Simulation summary

amorphous oxide with a metal composition of In:Ga:Zn = 5:1:6, O atom (neighbours Zn at 2.01 Å (which has 4 O), Zn at 2.03 Å (4 O), In at 2.04 Å (5 O), In at 2.18 Å (6 O)), defect-free, melt-quenched sample 7, broadened by 1 eV, energy scale aligned to the experimental peak of ZnO by r²SCAN with a full core hole (remark: not checked against measurements; a learned potential made the glass) -> σ_peak (O K-edge absorption, 1st of 3 peaks) 0.99 Mb, O K-edge XAS intensity at the top of peak 2 of 3 (as a cross section) 0.68 Mb, O K-edge XANES peak cross-section (peak 3 of 3) 0.48 Mb